Calculated properties

rev-vdW-DF2 gives Co(iPr-dad) adsorbed on Co/Si-terminated CoSi(100) precovered with 15.4 Si per nm² (1.56 nm² cell, iPr-dad: 1,4-diisopropyl-1,4-diazabutadiene) (remark: the surface itself rearranges; the layer rearranges into a higher form than its reference, and a lower one may exist; the layer is metastable) a nearest-neighbour Co_ads–Si_surf distance of 2.27 angstrom, a shortest bond from adsorbate Co to surface Co of 2.77 angstrom, a nearest-neighbour N_ads–Si_surf distance of 1.73 angstrom, a nearest-neighbour C_ads–Si_surf distance of 2.42 angstrom, a longest intra-adsorbate C-C bond length of 1.53 angstrom and a longest intra-adsorbate C-N bond length of 1.47 angstrom.
rev-vdW-DF2//r2SCAN+rVV10 gives the reaction Al(C2H5)* + F* + C2H6(g) → Al(C2H5)2* + HF(g) at a top Al atom (originally bonded to 6 F) on α-AlF₃(011̄2) at the hexacoordinated surface site (1.92 nm² supercell) (remark: not checked against measurements; a state may be metastable) a reaction energy ΔE for taking up the ligand of 3.29 eV.
DFT (r2SCAN) predicts that AlP (F-43m) with O on 3.12% of the P sites (7.6×10²⁰ cm⁻³) (periodic array of neutral dopants, at the undoped r2SCAN lattice, site symmetry 3m) (remark: not checked against measurements) has a mean Δa/a_0 (free cell) of -0.411 %, a linear lattice strain per unit dopant concentration of -5.41 Å3 and a calculated band gap change due to dopant-induced lattice strain alone of -0.022 eV.
LAK on r2SCAN geometries predicts that an In atom (bonded to 5 O and 1 H; to 6 O without the defect; 1.99 Å from the defect) at an O vacancy holding two H (charge +2; as one H on metal and a hydroxyl; the missing O was bonded to 3 In and 1 Zn; nearest metals In at 2.1 Å, In at 2.2 Å, Zn at 2.7 Å, In at 2.7 Å and Zn at 2.9 Å) in amorphous multicomponent oxide with In, Ga and Zn cations in a mole ratio of 3:1:1 (remark: such values missed their lab check, which had only other elements; a learned potential made the glass) has a quadrupole coupling constant C_Q of ¹¹⁵In of -135 MHz.
DFT (r2SCAN) predicts that an O atom (bonded to 2 In and 1 Zn; 2.92 Å from the defect) at an O vacancy holding two H (charge 0; as two H on metals; the missing O was bonded to 1 In, 1 Ga and 1 Zn; nearest metals Ga at 1.7 Å, Zn at 2.1 Å, In at 2.2 Å, Zn at 3.4 Å and Ga at 3.5 Å) in amorphous multicomponent oxide with In, Ga and Zn cations in a mole ratio of 2:1:2 (remark: not checked against measurements; a learned potential made the glass; with the core hole its sign may differ) has an initial-state chemical shift of the O 1s binding energy from its mean in the defect-free film of 0.34 eV and an initial-state O 1s core-level binding energy shift relative to the same atom in the defect-free structure of 0.22 eV.
HSE06 on r2SCAN geometries predicts that the P recoil in cubic gallium(III) phosphide [F4̄3m, #216] (primary knock-on atom with 4 bonds to Ga, initial kinetic energy 20.6 eV, directed along [-0.08 -1 -0.75], 33° from head-on with a bonded neighbor, aimed 0.6 Å wide of the P atom 3.8 Å ahead, one 144-atom simulation at 0 K) (remark: not checked against measurements) has a maximum potential energy along the trajectory relative to the perfect crystal of 16.73 eV.
ωB97M-V//ωB97X-D3(BJ) predicts that gaseous Ir(OOH)Cl2 (remark: a ground state's spin is unsure) has a multiplicity of the most stable spin state of 3.
hybrid DFT (HSE06) predicts that Wᵢ in orthorhombic antimony(III) selenide (remark: a lower state may be missing; the guest may have taken a host atom's site; spin-orbit coupling matters here, and is left out; less sure for a partly filled d or f shell; this method missed its lab check) has a charge-state transition level (3+/2+) referenced to the VBM of 0.86 eV, a charge-state transition level (3+/2+) under the CBM of 0.59 eV, a charge-state transition level (2+/1-) referenced to the VBM of 1.02 eV and a charge-state transition level (2+/1-) under the CBM of 0.43 eV.
LAK on r2SCAN geometries predicts that carbon-doped InSb (F-43m) with a dopant concentration of 4.5×10²⁰ atoms/cm³ (3.12% of the antimony replaced) (periodically repeated neutral impurity, at the pure host's r2SCAN+rVV10 lattice constants, SOC not included) (remark: not checked against measurements) has a penetration of the Fermi level into the valence band of the impurity-free host with as many holes in a uniform negative background of 0.198 eV.
PBEsol at r2SCAN's lattice gives a nearest-neighbor Oᵢ–Si_{Al} pair in alpha-aluminium oxide [R3̄c, #167] (charge -3, C1 symmetry, local vibrational mode: the only one found about its light atoms, mostly of atoms other than the defect's Si and O) (remark: its lab check passed, but had no case like this; may depend on the cell's size and k-points) a vibrational frequency in the harmonic approximation of 928 cm⁻¹.
PBE0-D3(BJ)//ωB97X-D3(BJ) gives the product complex for the gas-phase silylation reaction Al(CH₃)₂Cl + Si₂Cl₆ → Al(SiCl₃)(CH₃)₂ + SiCl₄ (in the singlet electronic state) (remark: not checked against measurements) a ΔH(298 K) relative to separated reactants of 34.4 kJ mol⁻¹.
HSE06-D3(BJ)//r2SCAN+rVV10 predicts that the etch step (*C)3Si• + IF5(g) → (*C)3SiF + IF4(g) (the dangling bond taking F from IF5) on H-terminated 4H-SiC(0001) (one H per surface Si atom) (cell area 0.98 nm²) (remark: this method missed its lab check on barriers; no saddle was found; on the hexagonally stacked one of this polytype's two terraces; semilocal DFT tends to lower or remove radicals' barriers) has an overall energy barrier (largest increase from any state to a subsequent one, including desorption) of 0.38 eV.
ωB97M-V//r2SCAN+rVV10 predicts that the ligand transfer F* + TiCl4 → Cl* + TiFCl3, which hands Cl to a top Hf atom (originally bonded to 5 F and 3 O; already with 1 Cl in place of as many F) on fluorinated monoclinic HfO2(-111), with 18.3 F per nm² (1.31 nm² cell) (remark: not checked against measurements; the ligand ends on another atom; the starting surface has a lower form; the surface is metastable, as it has a lower form) has a reaction energy from the most stable bound state found to the separated products of 1.30 eV.
LAK on r2SCAN geometries gives an O atom (bonded to 2 Ga and 1 Zn; 3.36 Å from the defect) at interstitial H (charge -1; as a hydroxyl; nearest metals Ga at 2.4 Å, Ga at 2.6 Å, Zn at 2.7 Å, Ga at 2.8 Å and Ga at 2.8 Å) in amorphous Ga-Zn-O with Ga:Zn = 1:1 (remark: such values missed their lab check; a learned potential made the glass; metals trap two of the electrons) a ¹⁷O C_Q of 4.63 MHz.
RPBE//rev-vdW-DF2 predicts that cyclic C(CHO)CHCHCHCH adsorbed on the Ir(100) surface (remark: the same calculation in rev-vdW-DF2 missed its lab check) has a formation energy relative to H₂O(g), CH₄(g) and H₂(g) of 7.22 eV.
PBEsol ΔSCF on r2SCAN+rVV10 geometries predicts that an O atom (in H3OSi; bonded to H and Si) of reacted SiH3(OH) (split into H3OSi (on Cu) and H (on Cu)) on clean Cu(111) (surface coverage 1.14 nm⁻²) (remark: its lab check passed, but had no case like this; other products may be lower) has an O 1s BE (vs. E_F, one-point calibration to experiment) of 531.41 eV.
r2SCAN+rVV10 gives a C atom (in C2H6N; bonded to 3 H and N; one of 4 alike) of the adsorbed product of the step Ti(NMe2)3* → Ti(NMe2)2* + NMe2* (earlier: Ti(NMe2)4 dissociates at its bond to NMe2) on clean W(110) (surface coverage 0.88 nm⁻²) (remark: the product may have lower forms) a d(C–H) of 1.10 angstrom, a d(C–N) of 1.47 angstrom and a height above the topmost non-hydrogen atom of the adsorbate-free surface of 2.7 angstrom.
r2SCAN ΔSCF on r2SCAN+rVV10 geometries predicts that a V atom (in C3H7O2V; bonded to 2 O, and to 2 O of the surface) of the adsorbed product of the step O-VO(OiPr)2* + H → O-VO(OiPr)* + iPrOH (earlier: VO(OiPr)3 binds at O-H and loses OiPr as iPrOH) on α-cristobalite SiO2(101) with 4.9 single silanols per nm² (coverage 0.61 per nm²) (remark: not checked against measurements; the product may have lower forms; about the mean of a spin-split line; less sure for a transition metal in a compound) has a core-level V 2p3/2 binding-energy shift (relative to V bonded to 4 O in gaseous VO(OiPr)3) of -0.85 eV, an initial-state part of the V 2p3/2 shift (relative to V bonded to 4 O in gaseous VO(OiPr)3) of -0.93 eV and a final-state (screening) part of the V 2p3/2 shift (relative to V bonded to 4 O in gaseous VO(OiPr)3) of 0.08 eV.
PBEsol on rescaled r2SCAN geometries gives the Ta_Mo + O_i defect complex in cubic molybdenum [Im3̄m, #229] (108-site cell, 3.76 Å separation, no common host neighbours, O with 4 Mo neighbours) (remark: not checked against measurements) a pair binding energy (positive when binding is favorable) of 0.039 eV.
PBEsol ΔSCF on r2SCAN+rVV10 geometries predicts that an N atom (in C6H18N3Sn; bonded to 2 C and Sn; one of 2 alike) of the adsorbed product of the step N-H* + Sn(NMe2)4 → N-Sn(NMe2)3* + HNMe2 on NH₂/H-terminated AlN(101̄0) (one NH₂ on each top-layer Al, one H on each top-layer N) (surface coverage 1.08 nm⁻²) (remark: not checked against measurements; the product may have lower forms) has a N 1s core-electron binding energy shift (ΔCEBE) relative to N attached to 2 C and one Sn in gaseous Sn(N(CH3)2)4 of -2.06 eV.
LAK ΔSCF on r2SCAN geometries predicts that a Zn atom (neighbours O at 1.93, 2.00 and 2.07 Å; H at 1.62 Å; nearest metal Zn at 2.57 Å; 1.62 Å from the defect) at an O vacancy holding one H (charge +1; as H on metal; the missing O was bonded to 4 Zn; nearest metals Zn at 1.9 Å, Zn at 2.0 Å, Zn at 2.1 Å, Zn at 3.1 Å and Zn at 3.1 Å) in amorphous In-Zn-O with In:Zn = 1:5 (remark: not checked against measurements; a learned potential made the glass; without the cell's charged background, about 0.2 eV higher per unit of positive charge) has a core-electron binding energy shift ΔCEBE of Zn 2p from the Zn mean in the defect-free film of 0.46 eV.
r2SCAN ΔSCF on r2SCAN+rVV10 geometries gives an O atom (in C5H7CuO2; bonded to C and Cu; one of 2 alike) of the adsorbed product of the step Si-H* + Cu(acac)2 → Si-Cu(acac)* + Hacac on H-terminated Si(100)-(2×1) (one H per dimer atom) (surface coverage 0.85 nm⁻²) (remark: its lab check passed, but had no case like this; the product may have lower forms) a binding energy E_b of the oxygen 1s level with respect to the vacuum level of the surface without adsorbates (calibrated to one measured line) of 535.77 eV.
RPBE on r2SCAN geometries predicts that Sb on Si's site in TaSi2 [P6222] (remark: not checked against measurements) has a solution energy of Sb relative to bulk Sb and bulk Si of 1.93 eV.
PBEsol ΔSCF on r2SCAN+rVV10 geometries gives a C atom (bonded to O and 2 C) of intact adsorbed hexafluoroacetylacetone (enol) on hexagonal La₂O₃ with a bare (0001) surface (surface coverage 0.83 nm⁻²) (remark: not checked against measurements; a little less sure, as it converged slowly) a change in carbon 1s binding energy from that of carbon bonded to O and 2 C in gaseous hexafluoroacetylacetone at heavy-atom distances of 1.31, 1.36 and 1.52 Å of -2.74 eV.
harmonic transition-state theory on rev-vdW-DF2 predicts that SiH₂Br₂* dissociation into SiH₂Br* + Br* on ScSi(010) (Sc/Si termination, c < a < b setting) (remark: this method missed its lab check on barriers; it probably has a faster way to split; no saddle was found on the path) has a log10 of the reaction probability per gas-surface collision at 300 °C of 0.0.
binary-encounter-Bethe (BEB) theory on G0W0 levels//ωB97X-D3(BJ) predicts that gaseous S2F10 (name: disulfur decafluoride) (remark: not checked against measurements) has a 15 eV total electron ionisation (EI) cross-section of 0.0541 Å², a 20 eV total electron ionisation (EI) cross-section of 1.41 Å², a 30 eV total electron ionisation (EI) cross-section of 6.13 Å², a 50 eV total electron ionisation (EI) cross-section of 12.0 Å², a 70 eV total electron ionisation (EI) cross-section of 14.7 Å² and a 100 eV total electron ionisation (EI) cross-section of 16.1 Å².
transition-state theory on HSE06-D3(BJ)//r2SCAN+rVV10 gives the ligand transfer F* + Hacac → acac* + HF, which hands acac to a top Ga atom (originally bonded to 3 N and 3 F) on GaN(0001) at θ(F) = 0.75 ML with respect to top-layer Ga (1.40 nm² supercell) (remark: r2SCAN+rVV10 missed its lab check on barriers; a higher saddle may lie on the way; other bonds change too; the barrier may be largely the molecule's release from another site; the polar slab has an unscreened field; the products lie above the transition state) a log10 of the rate coefficient in s⁻¹ for crossing the activation barrier from the adsorbed state, 150 °C of 7.3, a log10 of the rate coefficient in s⁻¹ for crossing the activation barrier from the adsorbed state, 250 °C of 8.3 and a log10 of the rate coefficient in s⁻¹ for crossing the activation barrier from the adsorbed state, 350 °C of 9.0.
r2SCAN+rVV10 gives Hf₀.₅Zr₀.₅O₂:Sn (Pca2₁, Sn on 6.25% of cation sites) (coherent with the (111) plane of the polar phase at 0% biaxial strain, in its own most stable orientation, one SQS supercell (Hf₁₅Zr₁₅Sn₂O₆₄)) an effective coordination number around Sn of 6.5, an average first-shell bond length of Sn of 2.114 angstrom, an effective coordination number around Hf of 6.8, an average first-shell bond length of Hf of 2.132 angstrom, an effective coordination number around Zr of 6.8 and an average first-shell bond length of Zr of 2.145 angstrom.
LDA on r2SCAN+rVV10 geometries gives a tetragonal P4mm PbTiO₃(001) ferroelectric capacitor with Au(001) electrodes under short-circuit boundary conditions (16-cation-plane film, TiO₂-terminated at the bottom and PbO-terminated at the top, Au (fcc) strained to the film in-plane lattice, sharp interfaces, single domain, polarization up, toward the top electrode) (remark: the same calculation in HSE06 missed its lab check; the electrode is strained by up to 5.7%; a band edge may be pinned at the Fermi level) an electron Schottky barrier height with polarization pointing away from the interface of 0.94 eV, an E_C − E_F at the interface that the polarisation points towards of 0.22 eV, a hole injection barrier at the electrode from which the polarization points away of 0.66 eV and a φ_Bp at the interface where P points from the film into the electrode of 1.38 eV.
optB88-vdW//rev-vdW-DF2 predicts that the reaction Pt(CH3)3Cp(g) + 8 HCOOH(g) → Pt(s) + 16 CO(g) + 15 H2(g) (remark: this method missed its lab check, putting depositions too far uphill) has a ΔE_rxn (electronic) of 17.56 eV, a Gibbs free energy of reaction at 200 °C and 1 bar partial pressure of each gas of -0.30 eV, a Gibbs free energy of reaction at 300 °C and 1 bar partial pressure of each gas of -3.25 eV and a Gibbs free energy of reaction at 400 °C and 1 bar partial pressure of each gas of -6.22 eV.
DFT (r2SCAN) gives the antipolar Pbca phase of HfO₂ with Nd substituted on 6.25% of the cation sites and 1.56% of the O sites vacant for charge compensation (coherent with the (111) plane of the polar phase at 0% biaxial strain, in its own most stable orientation, one SQS supercell (Hf₃₀Nd₂O₆₃)) (remark: not checked against measurements) a shortest lattice parameter of the pseudocubic cell of 5.036 angstrom, a b_pc (a_pc ≤ b_pc ≤ c_pc) of 5.098 angstrom and a long-axis lattice parameter of the pseudocubic cell of 5.259 angstrom.
HSE06 ΔSCF on r2SCAN+rVV10 geometries gives a surface Cu atom (bonded to 2 H and O, and to Si of the adsorbate; 0.3 Å below the adsorbate-free surface's top heavy atom) beside reacted SiH2(NEt2)2 (split into C8H21N2Si (on Cu and O) and H (on Cu)) on clean Cu₂O(111) (surface coverage 0.81 nm⁻²) (remark: its lab check passed, but had no case like this; another termination may be more stable; the surface is metastable, as it has a lower form; includes a rearrangement of the slab; other products may be lower; less sure for a transition metal in a compound) a Cu 2p3/2 core-level shift with respect to the substrate line of 0.77 eV.